Task: estimate the transition-state theory on HSE06-D3(BJ)//r2SCAN+rVV10 result for the reaction O-[C5H13O2Si]* + HfCp(NMe2)3 → O-Hf(C5H5)(NMe2)2* + [C5H13O2Si]NMe2 (HfCp(NMe2)3 = (cyclopentadienyl)tris(dimethylamido)hafnium) at a full inhibitor layer of trimethoxy(propyl)silane (bound by Si(nPr)(OMe)3 + H* → SiC5H13O2* + CH4O; 2.8 per nm²) on amorphous SiO2 surface with an OH density of 4.1 nm⁻² (1.45 nm² cell, gas at 10 Pa) (remark: not checked against measurements; from a constrained structure, not a true saddle; one patch of a glass that a learned potential made; the slab has a lower form; with estimated vibrations).
Answer: lg(k/s⁻¹) for the reaction starting from the adsorbed state, 250 °C -34.8